First-principles data

* F-terminated Si(100)-(2×1) (one F per dimer atom), Zr atom (in Cl3Zr; bonded to 3 Cl, and to 3 F of the surface) of reacted ZrCl4 (split into Cl3FZr (with F from the slab, on F) and Cl (on Si)), coverage 0.85 per nm²: PBEsol ΔSCF on r²SCAN+rVV10 geometries (remark: not checked against measurements; other products may be lower; less sure, as electrons probably drifted into a level that the hole pulls down; less sure for a transition metal in a compound) Zr 3d5/2 chemical shift referenced to the zirconium atom bonded to 4 Cl in the free ZrCl₄ molecule -0.92 eV